Computed values

When a nanosheet of SnCrTe3 is calculated with SCAN, the net magnetic moment μ is 0.60 Bohr magnetons per atom.
When the (010) surface of Fe3CoPtNi (Amm2) (7.4 Å film) is calculated with r²SCAN, the net magnetic moment μ is 2.02 Bohr magnetons per atom.